DFT results

We ran PBEsol on FPdSe2 in C2221 (under uniaxial strain of +3% in the [100] direction, other dimensions fixed) and found that its density of states within about 0.2 eV of the Fermi level is 0.545 states/eV per atom, its energy relative to the unstrained cell is 4.120 meV/atom and its uniaxial stress, positive in tension is 2.337 GPa.
We ran LDA on Ag6Ga in C2/m and found that its density of states within about 0.2 eV of the Fermi level is 0.283 states/eV per atom.
We ran GFN1-xTB (tight binding) on TiMoSe4 in P-6m2 (remark: doubtful: it relaxed to a cell whose proportions differ from the given one's by over 8%) and found that its density of states within about 0.2 eV of the Fermi level is 0.760 states/eV per atom.
When In6LuO2Sc in Fm-3m is calculated with PBEsol, the density of states within about 0.2 eV of the Fermi level is 0.782 states/eV per atom.